DFT results

NiSi, (001)-oriented film, roughly 11 angstroms thick
functional: GGA-PBE
lattice constant a: 3.351 Å
lattice constant b: 5.190 Å
mean distance to the nearest neighbour: 2.285 Å
height between the outermost atoms: 9.900 Å

B1 ZrN, lead atom occupying a zirconium lattice site (Pb_Zr), 1/16 substitution
functional: GGA-PBEsol
lattice constant a: 4.594 Å
mean distance from the doped site to its 6 nearest neighbours: 2.413 Å
change in volume per atom: 2.596 %